{"compound": "amorphous InGaZnO_x (In/Ga/Zn molar ratio 2/2/1)", "system": "O atom (bonded to 2 In and 2 Ga; 3.67 Å from the defect) at interstitial H (charge -1; as H on metal; nearest metals Ga at 1.8 Å, In at 2.0 Å, In at 2.7 Å, In at 3.0 Å and Ga at 3.0 Å)", "method": "r2SCAN", "remark": "not checked against measurements; a learned potential made the glass; usually not the lowest form at this charge; without the cell's charged background, about 0.2 eV higher per unit of positive charge; with the core hole its sign may differ", "initial-state oxygen 1s core-electron binding energy minus its mean value in the film without defects [eV]": 0.26, "initial-state O 1s core-level binding energy shift relative to the same atom in the defect-free structure [eV]": -0.31}
{"compound": "asymmetric 50.1° grain boundary (2 -3 0)/(-2 8 -7) (Σ39) in fcc Cu", "method": "PBEsol + Landauer transport", "remark": "the same calculation in r2SCAN missed its lab check; a lower structure may exist; a form of nearly equal energy has another resistance", "specific resistance [fΩ m²]": 0.226, "average reflection probability R [%]": 20.9, "areal Landauer conductance [×10¹⁵ S/m²]": 0.9217}
{"compound": "SiGe (F-43m) with Al on 3.7% of the Si sites (8.7×10²⁰ cm⁻³)", "system": "ordered alloy, periodic array of neutral dopants, at the undoped r2SCAN lattice, no spin-orbit coupling", "method": "TASK on r²SCAN geometries", "remark": "not checked against measurements", "shift of the valence band maximum on doping, referenced to the host atomic cores [eV]": 0.135, "spectral weight retained by the valence band edge [%]": 94, "Al character of the VBM [%]": 2.5, "CBM shift upon doping, with host-core alignment [eV]": 0.067, "retained spectral weight at the conduction band minimum (CBM) [%]": 98, "projection of the CBM state onto Al [%]": 0.9}
{"compound": "(0001) surface of ruthenium carrying 1.0 F per nm² on the terrace", "system": "etch step *RuOF2 + *F → RuOF3(g) (the Ru is an adatom, and takes F from the terrace), 1.01 nm² surface cell", "method": "RPBE//r²SCAN+rVV10", "remark": "not checked against measurements; a structure isn't fully relaxed; its electronic state is in doubt", "activation energy barrier [eV]": 0.57, "reverse barrier height referenced to an intermediate [eV]": 0.04}
{"compound": "TiN (100), bare", "system": "reaction MoO2Cl2 → MoO2Cl* + Cl* at a full inhibitor layer of pyridine (bound by pyridine → C5H4N* + ½ H2; 4.5 per nm²), less one molecule per cell,, at a gas pressure of 10 Pa, in a 1.78 nm² simulation cell", "method": "transition-state theory on r²SCAN+rVV10", "remark": "not checked against measurements; from a constrained structure, not a true saddle; the adsorbed precursor is ionized, so this holds only at about one per cell; with estimated vibrations", "log10(r_fwd / s⁻¹) per site at 400 °C, reverse reaction neglected": 4.2}
{"compound": "clean Mo(110)", "system": "Mo(CO)6 adsorbed on a full inhibitor layer of CF3COOH (bound by CF3COOH → C2OF3* + O* + ½ H2; 3.9 per nm²), 1.54 nm² supercell", "method": "rev-vdW-DF2//r²SCAN+rVV10", "remark": "not checked against measurements", "molecular adsorption energy, E(surface + molecule) − E(surface) − E(molecule) [eV]": -0.47}
{"compound": "regular Hf–O bond near the interface between amorphous InGaZn₄O₇ and amorphous HfO₂ on top of it", "system": "1.7 Å into the amorphous HfO2 from interface 2, total charge 0, reaction: among the atoms of Hf-O + HF, a step that breaks In-F, Zn-F, Hf-O, Hf-O and O-H and forms Zn-O, O-H, Hf-F and Hf-F", "method": "r2SCAN", "remark": "one path at one site in one model; a more direct path may be much lower; may include a change elsewhere in the stack; not checked against measurements", "barrier for the forward reaction [eV]": 1.91, "activation energy for the reverse reaction, Ea,r [eV]": 0.95}
{"compound": "monoclinic HfO2", "space_group": "P21/c", "system": "C on O's site, charge +3, at a 3-fold site of O, C1 symmetry, local vibrational mode: the highest of 2", "method": "r2SCAN", "remark": "its lab check passed, but had no case like this", "harmonic isotopic shift Δν relative to ¹²C on ¹³C labeling of the defect's C atom [cm^-1]": -24.3, "¹⁶O → ¹⁸O isotope shift of the harmonic frequency for an O atom 1.39 Å from the defect C atom [cm^-1]": -16.4}
{"compound": "amorphous Al₂O₃ surface bearing 7.2 OH groups per nm²", "system": "reaction O-H* + hexyne → O-(hexyne·H)* (hexyne = 3-hexyne), at a gas pressure of 10 Pa, in a 1.11 nm² simulation cell", "method": "transition-state theory on ωB97M-V//r²SCAN+rVV10", "remark": "r2SCAN+rVV10 missed its lab check on sticking probabilities; a lower path may exist; includes a surface proton's move; one patch of a glass that a learned potential made; the slab has a lower form", "Arrhenius parameter Ea for the rate constant from the adsorbed state at 250 °C [eV]": 1.98, "log10 of the rate constant from the adsorbed state in s⁻¹ at 250 °C": -8.0, "log10 of the reverse rate constant in s⁻¹ at 250 °C": -3.2, "log10(r_fwd / s⁻¹) per site at 250 °C, reverse reaction neglected": -13.5}
{"compound": "polar orthorhombic (space group No. 29) Hf₀.₅Zr₀.₅O₂ co-substituted with Gd (6.25% of cation sites) and Ge (3.12% of cation sites) plus compensating O-site vacancies (1.56% of O sites)", "system": "stress-free, one Zr₁₅Hf₁₄Gd₂GeO₆₃ SQS, homogeneous ferroelectric reversal, oxygen shifting across the cation planes via the Pbcm phase", "method": "r2SCAN", "remark": "not checked against measurements", "ΔEsw (switching barrier) [meV per formula unit]": 150.2, "ΔE(reversed − initial), same dopant site occupancy [meV per formula unit]": 10.8, "Psp (half the switching charge along c) [μC cm⁻²]": 70.4}
{"compound": "amorphous indium-zinc oxide (5:1 In:Zn)", "system": "O atom (bonded to 3 In and 1 Zn; 3.46 Å from the defect) at an O vacancy holding two H (charge +2; as one H on metal and a hydroxyl; the missing O was bonded to 4 In and 1 Zn; nearest metals Zn at 2.0 Å, In at 2.3 Å, In at 2.6 Å, In at 2.7 Å and In at 2.8 Å)", "method": "r2SCAN", "remark": "such values missed their lab check; a learned potential made the glass", "¹⁷O QCC (C_Q) [MHz]": -3.23, "η (EFG)": 0.73}
{"compound": "rhodium", "space_group": "Fm3̄m", "system": "Ca_Rh defect", "method": "RPBE + defect scattering theory", "dρ_0/dc (c → 0) [μΩ cm per at.%]": 3.24}